r²SCAN+U+rVV10 run on wolframite-type manganese(II) molybdate finished: shear modulus = 47 GPa, Young's modulus E = 126 GPa
MPB, on r²SCAN with the gap of HSE06 run on monoclinic SrGaTaO₅ [C2/c, monoclinic] finished: short-wavelength limit of anomalous group-velocity dispersion in a waveguide = 652 nm
r²SCAN run on cubic Mg₂PdIn [F4̄3m, cubic] finished: V/N = 18 Å3/atom
G₀W₀@r²SCAN, with spin-orbit coupling where it matters, averaged at 300 K, over all directions run on hexagonal CaAl₂P₂ [P6₃/mmc, hexagonal] finished: average effective mass of holes in one-shot GW = 0.295 m_e
r²SCAN+rVV10 run on monoclinic Rb₂Sn₂S₃ [P2₁/c, monoclinic], temperature: 300 finished: lattice contribution to the c-axis thermal conductivity at 300 K from Boltzmann transport theory at the r2SCAN level = 0.35 W/(m K)
HSE06 with spin-orbit coupling where it matters, at 300 K run on double perovskite barium indium niobate, carriers: electrons finished: electron density-of-states effective mass (HSE06) = 6.22 m_e
r²SCAN run on CeSc3(BO3)4 [R32] finished: shear modulus = 50 GPa, Young's modulus E = 136 GPa
r²SCAN run on orthorhombic Ti₄Mn₃Rh [Pmmm, orthorhombic] finished: max. atomic moment = 1.55 μ_B, μ0M = 0.16 T, magnitude of the spin polarisation P at the Fermi energy = 72 %
Boltzmann equation in the hybrid HSE06, with Te's mass set to 32.1 run on CuAlTe2 [I-42d], temperature: 300, mass of: Te, mass: 32.1 finished: wave-like tunneling fraction of κL at 300 K from the HSE06 Boltzmann transport equation with one element's atomic mass altered = 1.42 %, proportion of heat-carrying phonon scattering due to 4-phonon interactions at 300 K (Peierls-Boltzmann equation, HSE06 hybrid functional, one element assigned a different mass) = 14.1 %, Λ50% of κL accumulation (300 K, BTE, HSE06, one element's mass changed) = 352.4 nm, HSE06 phonon BTE thermal conductivity in the a direction at 300 K with a modified mass for one atomic species = 7.07 W/(m K), lattice thermal conductivity along the b axis at 300 K from the Boltzmann transport equation in HSE06 with the atomic mass of one element changed = 7.07 W/(m K), lattice thermal conductivity along the c axis at 300 K (BTE, HSE06) with the atomic mass of one element altered = 7.98 W/(m K)
r²SCAN, quasi-harmonic to first order run on tetragonal Ni₁₅PtGe₄ [P4/mmm, tetragonal] finished: r²SCAN orientation-averaged coefficient of linear thermal expansion at 300 K = 12.39 ppm/K, mean linear CTE (300–1000 K, r2SCAN) = 13.1 ppm/K, r2SCAN-calculated mean Grüneisen constant at 300 K = 2.19, r2SCAN thermal pressure coefficient at 300 K = 7.70 MPa/K
r²SCAN+U run on ZnNi2O4 [I41/a] finished: V/N = 10 Å3/atom
r²SCAN run on cubic PtSnS [P2₁3, cubic], (1 0 0) surface plane finished: ionization potential (IP) = 5.3 eV
r²SCAN+rVV10 run on hexagonal BaSb₂O(BO₃)₂ [P6₃/m, hexagonal] finished: bulk modulus B = 55 GPa
r²SCAN run on monoclinic Tm₂Ta₂C₃ [C2/m, monoclinic] finished: heat of formation = -0.7 eV/atom
r²SCAN run on orthorhombic Ti₂GeSi₃ [Pmmn, orthorhombic] finished: bulk modulus B = 129 GPa
AMSET without the carriers' screening of phonons (r²SCAN's bands fitted to HSE06's, without spin-orbit coupling) run on tetragonal BeCdSi₂As₄ [I4̄, tetragonal], temperature: 600, bands: hse06, carriers: holes, doping: 19 finished: p-type Seebeck coefficient S (10¹⁹ cm⁻³, 600 K, AMSET) = 416 μV K⁻¹, p-type PF_max (AMSET, 600 K) = 49.1 μW/(cm K²), doping-optimised p-type AMSET power factor along the most favourable axis at 600 K = 51.3 μW/(cm K²), AMSET peak σS² along the most favorable axis divided by σS² along the least favorable axis at equal p-type doping and 600 K = 1.1, peak p-type ZT at 600 K with an assumed lattice thermal conductivity = 1.35
r²SCAN run on monoclinic ScP₃O₉ (scandium metaphosphate) [Cc, monoclinic], (0 1 0) surface plane finished: surface energy γ = 1.5 J m⁻²
HSE06 run on tetragonal Cu₂MgSnS₄ (copper magnesium tin sulfide) [I4̄2m, tetragonal] finished: 300 K lattice thermal conductivity (LTC) along a from the Peierls–Boltzmann equation using HSE06 = 5.61 W/(m K), phononic thermal conductivity κph parallel to the crystallographic b axis at 300 K from the BTE at the HSE06 level = 5.61 W/(m K), HSE06 lattice thermal conductivity κ_lat in the c direction at 300 K from the phonon Boltzmann equation = 5.61 W/(m K), phonon mean free path at 50% cumulative lattice thermal conductivity at 300 K (BTE, HSE06) = 144.6 nm, HSE06-BTE average κ_lat at 300 K with no isotope scattering = 5.65 W/(m K), relative contribution of four-phonon processes to the scattering of heat-carrying modes at 300 K, from the Boltzmann transport equation with HSE06 = 17.3 %
r²SCAN run on W2SiB2 [Cmmm], (041) surface finished: surface energy γ = 1.6 J m⁻²
BSE on r²SCAN run on BaSrZr2O6 [I4mm] finished: O K-edge linear dichroism = 1.56 Mb, redshift of the first oxygen K-edge peak from the conduction band onset by the Bethe-Salpeter equation = 0.0 eV
r²SCAN run on CaGa2GeN4 [I-42m], (103) surface finished: surface energy γ = 1.7 J m⁻²
HSE06 run on rhombohedral CdSnF₆ [R3̄, rhombohedral], temperature: 300 finished: κL along the highest-κL direction (BTE, HSE06, 300 K) = 1.47 W/(m K), HSE06-BTE average κ_lat at 300 K with no isotope scattering = 1.27 W/(m K), relative contribution of four-phonon processes to the scattering of heat-carrying modes at 300 K, from the Boltzmann transport equation with HSE06 = 42.6 %, phonon mean free path at 50% cumulative lattice thermal conductivity at 300 K (BTE, HSE06) = 4.5 nm, 300 K lattice thermal conductivity (LTC) along a from the Peierls–Boltzmann equation using HSE06 = 1.17 W/(m K), phononic thermal conductivity κph parallel to the crystallographic b axis at 300 K from the BTE at the HSE06 level = 1.17 W/(m K)
Boltzmann equation in r²SCAN run on hexagonal YGaO₃ [P6₃cm, hexagonal] finished: relative coherence contribution to the lattice thermal conductivity at 300 K (BTE, r2SCAN) = 6.83 %, ratio of κL in the most conductive direction to that in the least conductive at 300 K (Boltzmann transport, r²SCAN) = 1.54, worst-direction phonon thermal conductivity kph at 300 K (Boltzmann transport, r2SCAN) = 9.55 W/(m K), average relative linewidth ⟨Γ/ω⟩ at 300 K from the r2SCAN phonon Boltzmann equation = 2.78 %, average κL (r2SCAN, 300 K) = 11.27 W/(m K)
r²SCAN run on Mn2B3 [Cmcm] finished: ρ_calc = 5.79 g/cm3, E_hull (compound itself excluded from the hull) = 36 meV per atom, cohesive energy (E_coh) = 5.36 eV/atom, density of states at the Fermi level = 0.43 per eV per atom